According to LDA, ordered BiTa0.5Nb0.5O4 (C2) (remark: doubtful: it includes the strain energy of another functional's geometry) has an energy of mixing from BiNbO4 and BiTaO4 in the C2/c structure of -0.588 meV/atom.